DFT results

According to ωB97M-V with measured sublimation enthalpies, the reaction MoO2Cl2(g) + H2O(g) → Mo(s) + 3/2 O2(g) + 2 HCl(g) (remark: this method missed its lab check) has a heat of reaction at 298 K (ΔH) of 6.22 eV.

At the ωB97M(2) with measured sublimation enthalpies and rev-vdW-DF2's formation energy of the solid level, the reaction TaCp(CO)4(g) + 3 Al(CH3)3(g) → Al3Ta(s) + CpH(g) + 5/2 C2H4(g) + 4 CO(g) + 4 CH4(g) (remark: the same calculation in ωB97M-V missed its lab check) shows a heat of reaction at 298 K (ΔH) of 2.04 eV.

At the ωB97M(2) with measured sublimation enthalpies level, the reaction Ir(EtCp)(chd)(g) + 3/2 HCHO(g) → Ir(s) + C6H6(g) + 7/2 C2H4(g) + 3/2 CO(g) (chd: 1,3-cyclohexadiene) (remark: the same calculation in ωB97M-V missed its lab check) shows a heat of reaction at 298 K (ΔH) of 1.60 eV.

At the ωB97M-V with measured sublimation enthalpies and rev-vdW-DF2's formation energy of the solid level, the reaction RuCp2(g) + Al(CH3)3(g) + 1.265 H2(g) → RuAl(s) + 37/17 CpH(g) + 36/17 CH4(g) (remark: this method missed its lab check) shows a heat of reaction at 298 K (ΔH) of -1.81 eV.

According to ωB97M(2) with measured sublimation enthalpies and rev-vdW-DF2's formation energy of the solid, the net deposition reaction TaI₅ (g) + 13⁄4 SiH₄ (g) -> TaSi₂ (s) + 5⁄4 SiI₄ (g) + 13⁄2 H₂ (g) (remark: the same calculation in ωB97M-V missed its lab check) has a heat of reaction at 298 K (ΔH) of -1.69 eV.

At the ωB97M(2) with measured sublimation enthalpies level, the reaction Ru(MeCp)2(g) + 12 H2(g) → Ru(s) + 5/2 C2H4(g) + 7 CH4(g) (remark: the same calculation in ωB97M-V missed its lab check) shows a heat of reaction at 298 K (ΔH) of -5.51 eV.

At the CCSD(T) with measured sublimation enthalpies and rev-vdW-DF2's formation energy of the solid level, the reaction Mo(N(CH3)2)4(g) + 2 SiH3N(CH3)2(g) → MoSi2(s) + 6 CH3NCH2(g) + 6 H2(g) shows a heat of reaction at 298 K (ΔH) of 2.71 eV.

At the ωB97M(2) with measured sublimation enthalpies and rev-vdW-DF2's formation energy of the solid level, the reaction Ni(tmeda)Cl2(g) + 6 SiH3Cl(g) → NiSi2(s) + tmeda(g) + 4 SiCl2(g) + 9 H2(g) (tmeda: tetramethylethylenediamine) (remark: the same calculation in ωB97M-V missed its lab check) shows a heat of reaction at 298 K (ΔH) of 4.36 eV.

At the ωB97M(2) with measured sublimation enthalpies and rev-vdW-DF2's formation energy of the solid level, the overall reaction Co(CO)₄(g) + 4 SiH₃Cl(g) = CoSi₂(s) + 2 SiCl₂(g) + 4 CO(g) + 6 H₂(g) (remark: the same calculation in ωB97M-V missed its lab check) shows a heat of reaction at 298 K (ΔH) of 4.09 eV.

At the ωB97M(2) with measured sublimation enthalpies level, the reaction Rh(EtCp)(cod)(g) + 67/2 N2O(g) → Rh(s) + 15 CO2(g) + 7 H2(g) + 67/2 N2(g) + 7/2 H2O(g) (cod: 1,5-cyclooctadiene) (remark: the same calculation in ωB97M-V missed its lab check) shows a heat of reaction at 298 K (ΔH) of -99.51 eV.

At the ωB97M-V with measured sublimation enthalpies and rev-vdW-DF2's formation energy of the solid level, the reaction 3 MoH2Cp2(g) + SiH4(g) → Mo3Si(s) + 6 CpH(g) + 2 H2(g) (remark: this method missed its lab check) shows a heat of reaction at 298 K (ΔH) of -2.55 eV.

According to ωB97M-V with measured sublimation enthalpies and rev-vdW-DF2's formation energy of the solid, the reaction Ru(tmm)(CO)3(g) + 6 AlH3(N(CH3)3)(g) → RuAl6(s) + CH3C(CH2)CH3(g) + 6 N(CH3)3(g) + 3 CO(g) + 8 H2(g) (tmm: trimethylenemethane) (remark: this method missed its lab check) has a heat of reaction at 298 K (ΔH) of -1.29 eV.

According to CCSD(T) with measured sublimation enthalpies and rev-vdW-DF2's formation energy of the solid, the reaction IrF6(g) + 5/2 SiH3Cl(g) → IrSi(s) + 3/2 SiF4(g) + 5/2 H2(g) + 5/2 HCl(g) has a heat of reaction at 298 K (ΔH) of -15.87 eV.

According to ωB97M(2) with measured sublimation enthalpies and rev-vdW-DF2's formation energy of the solid, the reaction 5/2 [Al(N(CH3)2)3]2(g) + TiF4(g) → TiAl(s) + 4 AlF(g) + 15/2 HN(CH3)2(g) + 15/2 CH3NCH2(g) (remark: the same calculation in ωB97M-V missed its lab check) has a heat of reaction at 298 K (ΔH) of 22.51 eV.

According to ωB97M(2) with measured sublimation enthalpies and rev-vdW-DF2's formation energy of the solid, the reaction TiBr4(g) + 7/2 [AlI3]2(g) + 13/2 H2(g) → Al3Ti(s) + 4 AlBrI2(g) + 13 HI(g) (remark: the same calculation in ωB97M-V missed its lab check) has a heat of reaction at 298 K (ΔH) of 14.77 eV.

According to ωB97M(2) with measured sublimation enthalpies, the reaction 1/2 [NiCl2]2(g) + 1/2 SiH2Cl2(g) → Ni(s) + 1/2 SiCl4(g) + HCl(g) (remark: the same calculation in ωB97M-V missed its lab check) has a heat of reaction at 298 K (ΔH) of -1.15 eV.

According to ωB97M(2) with measured sublimation enthalpies and rev-vdW-DF2's formation energy of the solid, the reaction CoH(PF3)4(g) + 2 SiH2I2(g) → CoSi(s) + SiI4(g) + 4 PF3(g) + 5/2 H2(g) (remark: the same calculation in ωB97M-V missed its lab check) has a heat of reaction at 298 K (ΔH) of 2.70 eV.

According to ωB97M-V with measured sublimation enthalpies and rev-vdW-DF2's formation energy of the solid, the reaction RhH(PF3)4(g) + SiH3CH3(g) → RhSi(s) + 4 PF3(g) + 3/2 H2(g) + CH4(g) (remark: this method missed its lab check) has a heat of reaction at 298 K (ΔH) of -0.45 eV.

According to CCSD(T) with measured sublimation enthalpies and rev-vdW-DF2's formation energy of the solid, the reaction IrF6(g) + 7 AlI3(g) → IrAl(s) + 6 AlFI2(g) + 9/2 I2(g) has a heat of reaction at 298 K (ΔH) of -8.01 eV.

At the CCSD(T) with measured sublimation enthalpies and rev-vdW-DF2's formation energy of the solid level, the reaction 2 Ru(dmbd)(CO)3(g) + 9 SiH2Cl2(g) → Ru2Si3(s) + 6 SiHCl3(g) + 4 CH3CCH(g) + 6 CO(g) + 8 H2(g) (dmbd: 2,3-dimethylbutadiene) shows a heat of reaction at 298 K (ΔH) of 6.44 eV.

At the ωB97M(2) with measured sublimation enthalpies and rev-vdW-DF2's formation energy of the solid level, the reaction TiI4(g) + 4 SiH2Cl2(g) → TiSi2(s) + 2 SiCl2(g) + 4 HCl(g) + 4 HI(g) (remark: the same calculation in ωB97M-V missed its lab check) shows a heat of reaction at 298 K (ΔH) of 8.29 eV.

According to CCSD(T) with measured sublimation enthalpies and rev-vdW-DF2's formation energy of the solid, the reaction Pt(CH3)3Cp(g) + 1/2 Si2H6(g) → PtSi(s) + CpH(g) + 3/2 C2H4(g) + 5/2 H2(g) has a heat of reaction at 298 K (ΔH) of -1.84 eV.

At the ωB97M(2) with measured sublimation enthalpies and rev-vdW-DF2's formation energy of the solid level, the reaction 2 Ni(CH2CHCH2)Cp(g) + SiH2Cl2(g) → Ni2Si(s) + 2 CpH(g) + 2 CH2CCH2(g) + 2 HCl(g) (remark: the same calculation in ωB97M-V missed its lab check) shows a heat of reaction at 298 K (ΔH) of 4.26 eV.

At the ωB97M(2) with measured sublimation enthalpies and rev-vdW-DF2's formation energy of the solid level, the reaction 3 Ir(CH2CHCH2)(CO)3(g) + 5/3 Si3H8(g) → Ir3Si5(s) + 3 CH3CHCH2(g) + 9 CO(g) + 31/6 H2(g) (remark: the same calculation in ωB97M-V missed its lab check) shows a heat of reaction at 298 K (ΔH) of -2.13 eV.